Simulation summary

crystal  case  functional  remark  result
alpha-cristobalite SiO<sub>2</sub> (101) surface carrying 4.9 × 10¹⁴ single silanols/cm²  those unreacted O-H bonds that were held in place (2 per cell) around the step O-HfCl3* + glycol → O-HfCl2(OCH2CH2OH)* + HCl (earlier: HfCl4 binds at O-H and loses Cl as HCl), 1.6 nm² cell  finite-field PBEsol  not checked against measurements; another conformer than in r2SCAN+rVV10; the product may have lower forms; each bond is taken as a local mode  total IR intensity of their stretching modes after the reaction step (electric field normal to the surface) 22 km/mol
H-terminated Si(100)-(2×1) (one H per dimer atom)  those unreacted Si-H bonds that were held in place (4 per cell) around the step Si-H* + RuCp2 → Si-Ru(C5H5)* + CpH, 1.2 nm² cell  finite-field PBEsol  not checked against measurements; each bond is taken as a local mode  combined infrared band strength of their stretches prior to the step, for polarisation normal to the surface 55 km/mol